{"compound": "NbAs", "space_group": "I41md", "system": "free-standing 1.81 nm thick (112) film, 16 atomic layers, unlike faces with the top one Nb-terminated", "method": "PBEsol on rescaled r²SCAN geometries", "remark": "functionals differ widely on its moments", "electronic density of states at the Fermi energy, N(E_F) [states/(eV atom)]": 0.421}
{"compound": "zirconium silicide ZrSi₂", "space_group": "Cmcm, orthorhombic", "system": "randomly distributed N interstitials, 5.9 for every 100 atomic sites of the perfect crystal", "method": "PBEsol", "remark": "the interstitials may not be on their most stable site", "electronic density of states at the Fermi energy, N(E_F) [states/(eV atom)]": 0.27}
{"compound": "Rh", "space_group": "Fm-3m", "system": "randomly placed S atoms on Rh sites, 5.8 per 100 lattice sites", "method": "r²SCAN on PBEsol geometries", "remark": "many defects may have changed form on relaxing", "electronic density of states at the Fermi energy, N(E_F) [states/(eV atom)]": 1.2}
{"compound": "titanium silicide TiSi₂", "space_group": "Fddd, orthorhombic", "system": "rhodium atoms randomly occupying titanium lattice sites, 11.9 defects per 100 lattice sites, i.e. 36% of the Ti sublattice", "method": "LDA on PBEsol geometries", "electronic density of states at the Fermi energy, N(E_F) [states/(eV atom)]": 0.36}
{"compound": "Ag", "space_group": "Fm-3m, cubic", "system": "free-standing (111) slab, 1.19 nm thick,, slab of 5 atomic layers, ordered H adlayer (6.9 atoms/nm²) on the top surface", "method": "PBEsol on rescaled r²SCAN geometries", "DOS(E_F) normalised by the number of atoms in the conductor [states/(eV atom)]": 0.277}
{"compound": "ScAl", "space_group": "Pm-3m", "system": "antisite disorder, long-range order parameter 0.75, where 1 is ordered and 0 random, begun with parallel moments", "method": "PBEsol", "remark": "relaxed without spin", "electronic density of states at the Fermi energy, N(E_F) [states/(eV atom)]": 0.77, "E − E_perfect per atom [eV per atom]": 0.094}
{"compound": "intermetallic Pd₂Al₃", "space_group": "P-3m1, trigonal", "system": "freestanding 0.44-nm-diameter nanowire oriented along the [0001] direction, 5 atoms/cell, cell formula Al₃Pd₂", "method": "PBEsol on rescaled r²SCAN geometries", "electronic density of states at the Fermi energy, N(E_F) [states/(eV atom)]": 0.305}
{"compound": "tantalum nitride TaN", "space_group": "P-6m2, hexagonal", "system": "free-standing (0001) slab, 3.03 nm thick,, 21-layer slab, Ta-terminated on both sides", "method": "PBEsol on rescaled r²SCAN geometries", "remark": "functionals differ widely on its moments", "electronic density of states at the Fermi energy, N(E_F) [states/(eV atom)]": 0.158}